DFT (r2SCAN) predicts that a neutral O monovacancy in Ba3Sc2Cr2As2O5 [I4/mmm] has a M_tot(with vacancy) − M_tot(pristine) of 0.04 μ_B.